We ran r2SCAN+rVV10//rev-vdW-DF2 on CH3N(C)CH3* → CH3N(C)CH2* + H* on Co(0001) (remark: the same calculation in rev-vdW-DF2 missed its lab check) and found that its activation energy from the adsorbed reactant is 1.29 eV.
We ran r2SCAN + transition-state theory with a kT/h prefactor on near-interface oxygen vacancy in a-Al2O3/a-InGaZnO4 (2.4 Å into the amorphous InGaZnO4 from interface 1, total charge +1, reaction: H in the O vacancy → the vacancy + H on a nearby anion) (remark: one path at one site in one model; the products have a lower arrangement; not checked against measurements) and found that its log10 of the backward rate constant in s⁻¹, including ZPE correction, at 125 °C is 3.3 and its log10 of the backward rate constant in s⁻¹, including ZPE correction, at 400 °C is 7.5.
We ran RPBE//r2SCAN+rVV10 on an inhibitor layer of bis(dimethylamino)dimethylsilane (bound by SiMe2(NMe2)2 → SiC6H17N2* + ½ H2) on bare (110) face of molybdenum (1.54 nm² supercell) (remark: r2SCAN+rVV10 missed its lab check on layers' densities and losses) and found that its reaction energy per additional molecule on increasing the coverage from 0 to 0.7 nm⁻² is 0.49 eV and its reaction energy per additional molecule on increasing the coverage from 0.7 to 1.3 nm⁻² is 1.24 eV.
We ran r2SCAN+rVV10 on monolayer Ga2Se3 in the α-In2Se3 structure (at -1% biaxial strain, uniform polarization reversal at fixed lattice, starting with the fourfold metal below and sixfold above, s is the path length over all atoms) (remark: not checked against measurements) and found that its electrostatic potential discontinuity Δφ(s = 0.32 Å), upper vacuum minus lower is -1.28 V, its electrostatic potential discontinuity Δφ(s = 0.66 Å), upper vacuum minus lower is -1.13 V, its electrostatic potential discontinuity Δφ(s = 0.99 Å), upper vacuum minus lower is -0.91 V, its electrostatic potential discontinuity Δφ(s = 1.25 Å), upper vacuum minus lower is -0.73 V, its electrostatic potential discontinuity Δφ(s = 1.63 Å), upper vacuum minus lower is -0.43 V and its electrostatic potential discontinuity Δφ(s = 1.95 Å), upper vacuum minus lower is -0.21 V.
We ran PBEsol on r2SCAN geometries on dissolved Ru in NbN [P-6m2] (rich limits set by the pure elements or spontaneous vacancies, ignoring other compounds) (remark: the same calculation in r2SCAN missed its lab check; may not be converged with the cell's size; this route is in doubt) and found that its activation energy for N-vacancy-mediated diffusion at equilibrium under Nb-rich conditions, referenced to the most stable site is 7.04 eV and its equilibrium activation energy for diffusion by the N vacancy mechanism, relative to its most stable site (N-rich limit) is 15.03 eV.
When the band of the Si-O stretch of OH bonded to Si (mixed with the motion of the slab's own bonds; 3 modes per cell) at the reacting site before the step O-H* + SiMe3Cl → O-SiMe3* + HCl on amorphous SiO2 with 4.1 OH per nm² (1.5 nm² cell) is calculated with rev-vdW-DF2 (remark: such values missed their lab check in r2SCAN+rVV10; one small patch, and a learned potential made the glass), the ω_harm (intensity-weighted mean) is 926 cm⁻¹.
We ran TASK on r2SCAN+rVV10 geometries on a short-circuited SrRuO3/BaTiO3/SrRuO3 (001) capacitor with a tetragonal P4mm film and RuO2-terminated electrodes (17 cation planes thick, ending in BaO, cubic perovskite SrRuO3 strained to fit the film, abrupt single-domain model, with La in place of all the outermost cations at its top interface, polarized away from the top interface) (remark: not checked against measurements; sensitive to spin; a band edge is near the Fermi level in r2SCAN+rVV10, so carriers may spill into the film) and found that its Ez in the film (+z along the out-of-plane polarization) is -0.8 MV/cm.
We ran optB88-vdW//r2SCAN+rVV10 on the reaction O-H* + Si(nPr)(OMe)3 → O-Si(nPr)(OMe)2* + MeOH (Si(nPr)(OMe)3 = trimethoxy(propyl)silane) on amorphous MoO3 with 4.1 OH per nm² (a model of molybdenum's native oxide) (1.46 nm² cell) (remark: r2SCAN+rVV10 missed its lab check on barriers; a lower path may exist; one patch of a glass that a learned potential made) and found that its ETS − EIS, with the adsorbed state as initial state (IS) is 0.91 eV and its transition-state energy relative to the separated reactants is -0.30 eV.
We ran scalar-relativistic r2SCAN on the isolated neutral Cl–Cs diatomic system (lowest-energy state found, separate α and β spatial orbitals) and found that its net number of unpaired electrons at 0.25 Å is 2, its net number of unpaired electrons at 0.35 Å is 0.00, its net number of unpaired electrons at 0.4 Å is 0.00, its net number of unpaired electrons at 0.45 Å is 0.00, its net number of unpaired electrons at 0.5 Å is 2 and its net number of unpaired electrons at 0.6 Å is 2.
When the reaction N-H* + WCl5 → N-WCl4* + HCl (first ligand exchange) on β-Si3N4(0001) terminated with 6.0 NH2 and 6.0 NH groups per nm² (1.50 nm² surface cell) is calculated with RPBE//r2SCAN+rVV10 (remark: not checked against measurements), the adsorption energy prior to reaction, negative for binding is -0.04 eV and the reaction energy excluding product desorption (separated reactants to adsorbed products) is 0.62 eV.
When the Ge(GeH3)(OH)2-GeH3/H2O etch reaction (germanium cluster model, Ge-Ge bond breaking, NH3-assisted, aqueous) (3 extra explicit H2O, [etchant] = 1 M, associative pathway) is calculated with r2SCAN-D4/SMD//B3LYP-D4 (remark: this method missed its lab check; in ωB97M-V/SMD it lies below a neighboring minimum, so is no barrier from that side), the first transition-state free energy with respect to infinitely separated reactants (germanium–oxygen bond formation and hydrogen transfer, 25 °C) is 40.9 kJ mol⁻¹.
When an O vacancy near the interface of SiO2 on the polar faces of GaN (1.8 Å into the amorphous SiO2 from interface 2, the N face, (000-1), of GaN against SiO2, at a site bonded to 1 Ga + 1 Si) is calculated with HISS (remark: one site in one model; a metastable level in HSE06; the defect moves or rebonds away from this site; not converged with the cell's size; the same calculation in HSE06 missed its lab check), the ε(+2/+1) − E_VBM, GaN is 3.07 eV and the ε(+1/0) − E_VBM, GaN is 1.62 eV.